crystal & space group & case & theory & remark & result \\
\hline
Co3Cu3Ni2 & P2/m & - & DFT-HSE06 & doubtful: it includes the strain energy of another functional's geometry & formation energy 0.0 eV/atom \\
IrKLi6O6 & R-3m & neutral native O interstitial (O(i)), 28-atom cell, chemical potentials of the pure elements & MACE-MPA-0 (machine-learned potential) & - & formation energy 0.6 eV \\